| Formula | Symmetry | Case | Functional | Remark | Result |
|---|---|---|---|---|---|
| theta-Al2O3 | C2/m, #12 | nearest-neighbor F_O–v_O pair, lowest-energy configuration for each charge state | r²SCAN | not checked against measurements | relaxation volume of the defect with charge +1, electron chemical potential at the VBM -0.8 Å^3; relaxation volume for q = +1, E_F at the CBM 6.4 Å^3; biaxial strain coefficient of the formation energy ((001) plane, tensile strain positive) in charge state +1, Fermi energy at the valence-band maximum 48 meV/%; strain derivative of the defect formation energy under uniaxial tension along [100], charge state +1, Fermi level at the VBM -14 meV/% |
| 2-atom ruthenium cluster adsorbed on the (2×1)-reconstructed Si(100) surface passivated by one NH2 and one H per dimer, with all NH2 aligned on one side of the row | - | minimum-energy geometry found, adsorbate–surface reaction allowed | r2SCAN+rVV10 | this method missed its lab check; may include a change of the surface itself; an atom lies within the surface; it reacts with the surface, and a lower structure may well be missing | average adatom–adatom binding energy per atom of the cluster, isolated-adatom reference (positive = attractive) 0.05 eV |
| rearranged form of amorphous SiO2 with F | - | one impact of a neutral 5 eV Cl atom, incident along the normal, aimed at a point 0.1 Å from the highest Si atom, on a line that passes 0.89 Å from F 0.8 Å above the top and 0.10 Å from Si 0.4 Å below the top, slab at 0 K | r2SCAN molecular dynamics | not checked against measurements; one trajectory, not a mean; a learned potential made the glass | outgoing kinetic energy of the scattered chlorine projectile 0.89 eV; final-to-initial energy ratio of scattered Cl 17.7 %; θ_f (scattered Cl, from normal) 24 °; total scattering angle of reflected Cl with respect to the incident beam direction 156 ° |
| TaH3(cyclo[CCHCHCHCH])Cp adsorbed on Si-terminated TaSi2(10-12) | - | - | r2SCAN+rVV10//rev-vdW-DF2 | the same calculation in rev-vdW-DF2 missed its lab check | formation energy relative to Ta(s), CH4(g) and H2(g) 10.31 eV |
| the reaction CH2CCH2* → CH2CCH* + H* on Ir(211) | - | - | RPBE//rev-vdW-DF2 | not checked against measurements | reaction energy at infinite separation of the adsorbed species -0.19 eV |
| amorphous WO3 with an OH density of 4.1 nm⁻², as a model of native W oxide | - | MoO2Cl2 adsorbed on a full inhibitor layer of butanethiol (bound by BuSH + OH* → C4H9S* + H2O; 4.1 per nm²), less one molecule per cell,, surface cell area 1.46 nm², p = 10 Pa | transition-state theory on rev-vdW-DF2//r2SCAN+rVV10 | not checked against measurements; one patch of a glass that a learned potential made; with estimated vibrations | log10 of the equilibrium fractional coverage by the intact molecule at 400 °C, ignoring reactions -8.6 |
| SiHCH2CHCH2* on Co/Si-terminated CoSi(100) | - | - | rev-vdW-DF2 | - | d(C_ads–Co_surf), shortest 2.07 Å; d(Si_ads–Co_surf), shortest 2.27 Å; shortest Si(adsorbate)–Si(surface) bond length 2.45 Å; d(H_ads–Co_surf), shortest 1.63 Å; r_max(C–C), adsorbate-internal bonds 1.50 Å; length of the C–Si bond in the adsorbed state 1.92 Å |
| amorphous InGaZnO4 of low density (5.53 g/cm³) | - | O atom (bonded to 1 In, 1 Ga and 1 Zn at 1.83 to 2.18 Å), defect-free, quenched sample 3 | r²SCAN | such values missed their lab check; a learned potential made the glass | ¹⁷O quadrupolar coupling constant C_Q 4.46 MHz; quadrupolar asymmetry 0.44 |
| an isolated pair of neutral Rb and Ba atoms | - | lowest electronic state found, relative to the separate atoms | scalar-relativistic r2SCAN | not checked against measurements | pair potential V(r) at r = 2.4 Å 3.320 eV; pair potential V(r) at r = 2.6 Å 1.910 eV; pair potential V(r) at r = 2.8 Å 1.128 eV; pair potential V(r) at r = 3 Å 0.660 eV; pair potential V(r) at r = 3.25 Å 0.299 eV; pair potential V(r) at r = 3.5 Å 0.087 eV |
| 4H-CSi | - | Au_C center, at the 2b position with 4 silicon neighbors averaging 1.88 Å away, atoms exchanged with the elements in their pure form | HSE06 | not checked against measurements | defect formation energy at mid-gap 6.97 eV; energetically most favorable charge state, Fermi level halfway between VBM and CBM 2 e; defect formation energy at the valence band maximum (q = +3) 2.75 eV; defect formation energy at the valence band maximum (q = +2) 3.83 eV; defect formation energy at the valence band maximum (q = +1) 5.40 eV; defect formation energy at the valence band maximum (q = 0) 7.67 eV |
| reaction Al(CH3CH(CH2)CH3)3* → Al(CH3CH(CH2)CH3)2* + CH3CH(CH2)CH3* on Al/Ni-terminated NiAl(110) precovered with 3.0 (Cp) per nm² | - | slab area 1.64 × 10⁻¹⁴ cm² per cell | harmonic transition-state theory on RPBE//rev-vdW-DF2 | it may split as it lands; the barrier may be too high, as the path starts above the reactants' lowest state; the saddle has no imaginary mode on a rigid slab; may be too fast, as any rise to the separated fragments isn't counted; the reactant is unbound in this method, so this means little | lg(k_fwd/s⁻¹) at 200 °C -21.6; lg(k_fwd/s⁻¹) at 300 °C -16.0; lg(k_fwd/s⁻¹) at 400 °C -12.1 |
| a 6-atom Ta cluster on a free monolayer of MoS2, with one top S in 16 missing | - | lowest form found, unreacted with the surface | rev-vdW-DF2 | the same calculation in r2SCAN+rVV10 missed its lab check; each separated part has a vacancy of its own; rests on an intact structure that is metastable against reacting with the surface | average adatom–adatom binding energy per atom of the cluster, isolated-adatom reference (positive = attractive) 0.03 eV; detachment energy of one atom to an isolated adatom 0.90 eV; fragmentation energy into adsorbed clusters of 4 and 2 atoms 1.72 eV; fragmentation energy into adsorbed clusters of 3 and 3 atoms 2.17 eV |
| orthorhombic HfSi2 | Cmcm, #63 | v_Si center, Wyckoff multiplicity 4, site symmetry m2m, lowest such form found | PBEsol + dilute-defect thermodynamics | the same calculation in r2SCAN missed its lab check on diffusion in compounds | apparent activation energy of defect formation at 300 °C in the perfectly stoichiometric compound 0.83 eV; effective formation energy at 300 °C with 0.2 at.% excess Hf 0.00 eV; effective formation energy at 300 °C with 0.2 at.% excess Si 1.24 eV |
| bare Ru(0001) | - | reaction HfCp(NMe2)3 → Hf(C5H5)(NMe2)2* + NMe2* (HfCp(NMe2)3 = (cyclopentadienyl)tris(dimethylamido)hafnium) at a full inhibitor layer of HCOOH (bound by HCOOH → CHO2* + ½ H2; 7.6 per nm²), 1.57 nm² cell | r2SCAN+rVV10 | not checked against measurements; a structure isn't fully relaxed; from a constrained structure, not a true saddle; the inhibitors move aside, over an unknown barrier | transition-state energy referenced to the reactants at infinite separation 4.09 eV; reaction barrier from the adsorbed state 5.21 eV; increase in TS energy caused by the inhibitor, relative to the uninhibited surface, each at its best site 6.58 eV |
| gaseous Rh(CO)(PMe3) | - | name: carbonyl(trimethylphosphine)rhodium | binary-encounter-Bethe (BEB) theory on Hartree-Fock orbitals with an ωB97M-V threshold | not checked against measurements; Hartree-Fock's electronic state may differ from DFT's | ⟨σ_ion v⟩ for Maxwellian electrons at kT_e = 2 eV 1.1e-15 m³/s; ⟨σ_ion v⟩ for Maxwellian electrons at kT_e = 3 eV 6e-15 m³/s; ⟨σ_ion v⟩ for Maxwellian electrons at kT_e = 5 eV 3.2e-14 m³/s; ⟨σ_ion v⟩ for Maxwellian electrons at kT_e = 10 eV 1.5e-13 m³/s |
| surface step Ru(PF3)3(ads) → Ru(PF3)2(ads) + PF3(ads) on CsCl-structured RuSi(110) with mixed Ru/Si termination | - | - | optB88-vdW//rev-vdW-DF2 | the same calculation in rev-vdW-DF2 missed its lab check | activation energy (E_a) relative to the adsorbed reactant state 0.87 eV |
| gas-phase DEA channel IrH(PF3) + e⁻ → IrH⁻ + PF3 | - | - | PBE0-D3(BJ)//ωB97X-D3(BJ) | not checked against measurements; includes a large, rough spin-orbit shift | thermodynamic threshold energy at 0 K 1.11 eV |
| aqueous cleavage of the Si-Si bond of SiH(OSiH3)(SiH3)-SiH3 (a cluster model of silicon's native oxide) by HF | - | plus 3 explicit H2O, etchant conc. 1 M, proceeding associatively | B3LYP-D4/C-PCM | this method missed its lab check | free-energy increase ΔG at 25 °C between the two states identified by ωB97M-V as setting the barrier 105.1 kJ/mol |
| polar Pca2₁ HfO2 with cation-site fractions of 12.5% Sc and 12.5% Nb | - | no applied stress, random alloy modelled by one Hf24Sc4Nb4O64 SQS, single-domain, axis convention: 1 the longest axis, 3 parallel to P on the fluorite-referenced branch | HSE06 | not checked against measurements | elastic modulus C11 321 GPa; elastic modulus C22 401 GPa; elastic modulus C33 397 GPa; elastic modulus C23 123 GPa; elastic modulus C13 82 GPa; elastic modulus C12 117 GPa |
| monoclinic HfO2(001) between TaN(001) electrodes | - | N atom (bonded to 5 Ta at 2.12 to 2.32 Å; in the electrode's outer plane) in a stack | PBEsol ΔSCF on r2SCAN geometries | atoms' shifts narrowly missed their lab check; one small model of the interface; the stack has a lower, rebuilt form | N 1s core-electron binding energy (CEBE) from the Fermi level, with one-line calibration to experiment 398.01 eV; ΔE_B(N 1s) relative to the mean line inside the electrode 0.00 eV; initial-state N 1s CLS (vs. electrode interior average) 0.04 eV; N 1s BE shift due to final-state effects, relative to the mean BE inside the electrode -0.04 eV |
| hydroxyl-covered monoclinic HfO2(001) with a bridging OH density of 7.6 × 10¹⁴ cm⁻² | - | surface Hf atom (bonded to 6 O; 1.2 Å below the surface's top heavy atom; one of 4 alike) | r2SCAN+rVV10 | - | distance from Hf to its nearest bonded O neighbour 1.96 Å; longest Hf–O bond 2.20 Å |
| amorphous In-Ga-Zn oxide (In:Ga:Zn = 1:3:6) | - | O atom (of a hydroxyl; neighbours Ga at 1.89 Å (which has 3 O), Ga at 1.95 Å (4 O); H at 0.988 Å; 0.99 Å from the defect) at an O vacancy holding two H (charge +2; as one H on metal and a hydroxyl; the missing O was bonded to 1 Ga and 3 Zn; nearest metals Ga at 1.7 Å, Zn at 2.0 Å, Zn at 2.1 Å, Zn at 2.4 Å and Ga at 3.3 Å) | LAK ΔSCF on r2SCAN geometries | a learned potential made the glass; includes a lasting rearrangement of the glass; without the cell's charged background, about 0.2 eV higher per unit of positive charge | O 1s chemical shift in binding energy, referenced to the average of all O sites in the defect-free film 2.03 eV |
| clean Ge(001)-2×1 with −3.0% in-plane biaxial strain | - | reaction Si2H6(g) → Si2H5* + H* (dissociative adsorption) at the two atoms of one dimer (bare Ge and bare Ge), slab model with a 2.41 nm² lateral cell | r2SCAN+rVV10 | not checked against measurements | E_ads of the unreacted molecule (negative = bound) -0.52 eV; reaction energy ΔE, separated reactants → product -1.76 eV |
| hexagonal NV | P-6m2, #187 | Co_i center | optB86b-vdW on r2SCAN geometries | not checked against measurements | dissolution energy of Co, referenced to bulk Co 7.10 eV |
| clean Cu(111) | - | Cl atom (in ClSi; bonded to Si) of reacted SiCl2 (split into ClSi (on Cu) and Cl (on Cu)), surface coverage 1.14 nm⁻² | RPBE ΔSCF on r2SCAN+rVV10 geometries | not checked against measurements; other products may be lower | Cl 2p3/2 core-electron binding energy shift (ΔCEBE) relative to Cl bound to Si in an isolated SiCl2 molecule once the adsorbate-free substrate's work function is added -2.29 eV |
| hexagonal CMo | P-6m2, #187 | Al_i center | r²SCAN | - | Bader charge on Al 2.11 e; magnetic moment on the Al atom 0.0 μB; Ω_rel 14.4 Å^3; d_min(Al-C) 1.84 Å; d_min(Al-Mo) 2.32 Å |
| gaseous NbO(OH)3 | - | name: trihydroxooxoniobium | ωB97M-V//ωB97X-D3(BJ) | - | Nb(4d) character of the attached electron's orbital at the anion's equilibrium geometry 68 %; O(2p) character of the attached electron's orbital at the anion's equilibrium geometry 11 %; Nb(5s) character of the attached electron's orbital at the anion's equilibrium geometry 11 %; weight of the relaxed anion's excess-electron orbital outside the span of the occupied free-atom shells 6 %; r_rms (added-electron orbital, anion at its optimized geometry) 1.6 Å |
| amorphous In-Zn-O with In:Zn = 1:2 | - | Zn atom (bonded to 4 O at 1.88 to 2.03 Å), quenched structure 2, no defects | LAK on r2SCAN geometries | such values missed their lab check; a learned potential made the glass; the sign means little, as η is near 1 | ⁶⁷Zn quadrupolar coupling constant C_Q -23.4 MHz |
| SiClOC(CH3)(CHC(CH3)(O)) adsorbed on Si-terminated MnP-type RhSi(011) (axes b < a < c) | - | - | rev-vdW-DF2 | - | length of the Si–Cl bond in the adsorbed state 2.10 Å |
| CoCp2 adsorbed on fluorinated wurtzite ZnO(10-10), with 11.9 F per nm² | - | not dissociated, surface concentration 0.75E14 cm-2 | r2SCAN+rVV10 | a self-trapped state could be lower; the gap nearly closes, so it's sensitive to the cell and method; the surface is metastable, as it has a lower form | d_min(H_ads···O_surf), nonbonded 2.11 Å; maximum change in Co–C bond length upon adsorption -0.107 Å; largest Δd(C-C) on adsorption 0.019 Å |
| C | Fd-3m | S on C's site, neutral | r²SCAN | - | on-site IFC of S (softest axis) 27.5 eV/Å²; S self-force constant in the principal direction of intermediate stiffness 55.2 eV/Å²; largest eigenvalue of the on-site force-constant matrix of S 55.2 eV/Å² |
| reaction AlH(CH3)2* → Al(CH3)2* + H* on Al-terminated θ-CuAl2(001) precovered with 15.7 Al per nm² | - | slab area 1.46 × 10⁻¹⁴ cm² per cell | rev-vdW-DF2 | the surface itself rearranges | transition-state Al–H bond length for the bond being broken 2.86 Å; TS imaginary mode frequency with a frozen slab (absolute value) 68 cm⁻¹; net atomic Bader charges summed over the adsorbate in the transition state -0.43 e; E_ZPE(TS) − E_ZPE(IS) -0.05 eV |